Calculated properties

the aqueous equilibrium [Cu(H2O)4]⁺ + Br⁻ ⇌ [CuBr(H2O)3] + H2O by r²SCAN-D4/SMD//B3LYP-D4 with no outer waters (remark: the same calculation in ωB97M-V/SMD missed its lab check; the method's mean absolute error on like measurements is 8.8 log units) => log10 of the complex formation constant at 25 °C 11.2
β-Si3N4 (P6_3/m), As on the Si site, charge +1, atom: N with 2 Si at 1.76 Å and 1 As at 1.78 Å, 1.8 Å from the defect by r²SCAN => ground-state Bader charge of N -1.95 e, defect-induced change in the Bader charge on nitrogen 0.36 e